| formula | symmetry | functional | formation energy [eV per atom] |
|---|---|---|---|
| Na$_2$LiAgAu$_2$C$_6$ | C2 | DFT (PBEsol) | 0.39 |
| As$_2$O$_2$Se | I4/mmm | r2SCAN meta-GGA | -0.45 |
| BaSrCdMoO$_6$ | F$\bar{4}$3m | HSE06 hybrid DFT | -2.26 |
| MoAs2 | P63/mmc | r2SCAN meta-GGA | -0.20 |